compound & space group & theory & ΔE vs. BCC [meV atom⁻¹] \\
\hline
Ta & Fm-3m & EAM (force field) & 228.4 \\